Calculated properties

SCAN gives Vac_In (q = 0) (next to 2 As and 2 Sb) in In4As3Sb (P-4m2, No. 115) (32-atom cell, from the pure elements) (remark: doubtful: it includes the strain energy of another functional's geometry) a formation enthalpy of 2.58 eV.
PET-OMAD-S (machine-learned potential) predicts that Vac_Al (q = 0) (site 3 of 3) in In3Ga2Al3As8 (Cm, No. 8) (48-atom cell, from the pure elements) (remark: doubtful) has a formation enthalpy of 2.75 eV.
r2SCAN+D4 predicts that Vac_As (q = 0) (next to 4 In) in In5AlN4As2 (P3m1, No. 156) (36-atom cell, from the pure elements) has a formation enthalpy of -0.92 eV.
PET-MAD-S 1.6 (machine-learned potential) gives Vac_Ge (q = 0) (9-fold site) in Y5Ge3 (Fmmm, No. 69) (32-atom cell, Y-rich) a formation enthalpy of 0.65 eV.
HSE06 gives Al_Ti (q = 0) (16-fold site) in Ti6Al7 (R-3m, No. 166) (52-atom cell, Ti-rich) (remark: doubtful: it includes the strain energy of another functional's geometry) a formation enthalpy of 2.14 eV.
PET-MAD-S 1.6 (machine-learned potential) gives Vac_Se (q = 0) in Pd8Zn2Se (P4/mmm, No. 123) (44-atom cell, from the pure elements) a formation enthalpy of 2.40 eV.
N12 predicts that a neutral P vacancy (site 2 of 2) in Cd2P2O7 (P-1) (44-atom cell, from the pure elements) (remark: doubtful: it includes the strain energy of another functional's geometry) has a formation enthalpy of 11.57 eV.
r²SCAN gives a neutral Ga vacancy in Sc5Ga2N7 (C2/m) (42-atom cell, from the pure elements) a formation enthalpy of 5.38 eV.